DFT results

optB86b-vdW gives 1T-TiS2 (P-3m1) (remark: doubtful) a N(E) within ~0.4 eV of EF of 0.208 states/eV per atom.
GGA-PBEsol gives the point defect C_i (q = 0) in Ta2BP (R-3m) (28-atom cell) a N(E) within ~0.4 eV of EF of 0.350 states/eV per atom.
GGA-PBE gives ruthenium iridium nickel silicide (RuIr2NiSi8) (Pmmm) a N(E) within ~0.4 eV of EF of 0.347 states/eV per atom.
r²SCAN gives the point defect B_C in Nb2CAs MAX phase (1 in 8) a N(E) within ~0.4 eV of EF of 0.320 states/eV per atom.
r²SCAN gives Ge substituting for C in HfZrCN (R3m) (1 in 7) a N(E) within ~0.4 eV of EF of 0.238 states/eV per atom.
r²SCAN predicts that a neutral vanadium antisite on the tantalum site (site 1 of 2) in tantalum niobium vanadium nitride (Ta2NbVN4) (Cm) (24-atom cell) has a N(E) within ~0.4 eV of EF of 0.104 states/eV per atom.
GGA-PBEsol predicts that the point defect Mg_Ti in Ti-Ta-Al compound TiTaAl6 (Cmmm) (1 in 4) has a N(E) within ~0.4 eV of EF of 0.305 states/eV per atom.
GGA-PBEsol gives the point defect O_S in tantalum lead sulfide (TaPbS2) (P6_3/mmc) (25% O) a N(E) within ~0.4 eV of EF of 0.311 states/eV per atom.
DFT-LDA predicts that the point defect P_N (site 4 of 4) in titanium molybdenum nitride (TiMoN2) (P3m1) (25% P) has a N(E) within ~0.4 eV of EF of 0.523 states/eV per atom, a total magnetic moment per cell of 0.000 μ_B and a maximum local spin moment of 0.000 μ_B.
GFN1-xTB (tight binding) gives the point defect Vac_Nb (q = 0) (site 1 of 3) in ordered NbS1.5Se0.5 (P-6m2) (36-atom cell) a N(E) within ~0.4 eV of EF of 1.005 states/eV per atom.
GGA-PBE gives tantalum niobium nitride (Ta2NbN3) (P-62c) a N(E) within ~0.4 eV of EF of 0.112 states/eV per atom.
rev-vdW-DF2 gives the point defect Vac_Sn (q = 0) in titanium tin selenide (TiSnSe4) (P-3m1) (24-atom cell) a N(E) within ~0.4 eV of EF of 0.604 states/eV per atom.
LDA+SOC gives the point defect Al_Pb in lead silicide (PbSi5) (P3m1) (1 in 4) a N(E) within ~0.4 eV of EF of 0.121 states/eV per atom.
RPBE gives the point defect Fe_Co (next to 6 Si and 2 Zr) in zirconium cobalt nickel silicide (Zr3Co2Ni2Si5) (Pmm2) (1 in 4) (remark: doubtful: the average over energy may be far from the value at the Fermi level itself, and can even change the other way) a N(E) within ~0.4 eV of EF of 0.396 states/eV per atom.
r²SCAN predicts that indium gallium scandium antimonide (InGaScSb3) (I4mm) has a N(E) within ~0.4 eV of EF of 0.426 states/eV per atom.
revTPSS predicts that a neutral C vacancy in MgCu2ZrC2 (P4/mmm) (24-atom cell) has a N(E) within ~0.4 eV of EF of 0.506 states/eV per atom.